Simulation summary

Compound, Symmetry, Functional, Remark, Result
Sc₂Zn₁₆Al, R3m, r2SCAN, -, interband ε2 (3 eV) 26; interband ε2 (5 eV) 5.0
ZrV₂F₈, C2/m, r2SCAN+U shifted to the HSE06 gap, -, refractive index at long wavelengths 1.60; electronic permittivity 2.56; refractive index at 589 nm 1.64; birefringence at long wavelengths 0.083; birefringence at 589 nm 0.121; Abbe number 14
TaNb₁₂Rh₃, Pmmm, r2SCAN, -, mean Bader basin volume (Ta) 20.1 Å³; mean Bader basin volume (Nb) 16.1 Å³; mean Bader basin volume (Rh) 21.6 Å³
Fr₂ZrTe₃O₁₂, R3̄m, r2SCAN, -, mean electron mass 0.49 electron masses
HfIr₂Cu, P4/mmm, r2SCAN, "metallic, and in good metals electrons carry most of the heat", bulk over shear modulus 2.28; longitudinal sound speed 4.71 km/s; transverse sound speed 2.48 km/s; mean sound speed 2.77 km/s; Debye temperature 336 K; minimum lattice thermal conductivity 0.89 W/(m K)
TiTaTe₄, P2/m, r2SCAN+rVV10, -, resistivity times mean free path along worst axis 208 ×10⁻¹⁶ Ω m²
K₄Pd(PO₄)₂, C2/m, r2SCAN, -, hole mass (normal to the ab plane) 15 m_e; hole mass (along a) 47 m_e
CaMgPd, Pnma, r2SCAN, -, interband ε2 (3 eV) 5.9; interband ε2 (5 eV) 2.6
SrLaN2, C2/m, r2SCAN, -, energy of formation -1.06 eV per atom
BaNd₂PtO₅, P4/mbm, HSE06, 4f levels left out, theoretical band gap 3.77 eV
ScCu₂AgGa₂, P3̄m1, r2SCAN, -, interband ε2 (0.5 eV) 100; interband ε2 (0.75 eV) 69; interband ε2 (1 eV) 32; interband ε2 (1.25 eV) 27; interband ε2 (1.5 eV) 19; interband ε2 (2 eV) 10
TiV₃B₄, Pmm2, r2SCAN, -, unscreened plasma energy of free electrons 3.48 eV; least unscreened plasma energy over polarisations 2.93 eV; lowest plasmon 22.87 eV; sunlight absorbed by an opaque piece 45 %; daylight through a 10 nm film 24 %; width of hyperbolic range 0.00 eV